First-principles data

Na4TiO4 (sodium orthotitanate) in P-1 was studied in SevenNet-0 (machine-learned potential), where its E_f equals -2.16 eV atom⁻¹. Within SevenNet-0 (machine-learned potential), SnCuO2 in P4mm (remark: doubtful: it includes the strain energy of another functional's geometry) is found to have an E_f of -0.89 eV atom⁻¹. Within PET-OMat-S+D3(BJ) (machine-learned potential), ordered NbAs0.5P0.5 in Pc is found to have an E_f of -0.87 eV atom⁻¹. willemite-II silicon nitride was studied in r2SCAN+D3(BJ) (remark: doubtful: it includes the strain energy of another functional's geometry), where its E_f equals -1.25 eV atom⁻¹. In experiments on Si3N4 (β, P63), the formation enthalpy is -1.261 eV/atom.